Simulation summary

Compound  System  Functional  Remark  Oxygen-17 quadrupolar coupling C_Q [MHz]  Quadrupole asymmetry parameter η
amorphous InGaZnO4  O atom (bonded to 2 Ga and 1 Zn; 2.94 Å from the defect) at an O vacancy (charge 0; the missing O was bonded to 1 Ga and 2 Zn; nearest metals Zn at 1.6 Å, Ga at 1.7 Å, Zn at 1.8 Å, Zn at 2.7 Å and Zn at 3.3 Å)  r²SCAN  such values missed their lab check; a learned potential made the glass  4.56  0.80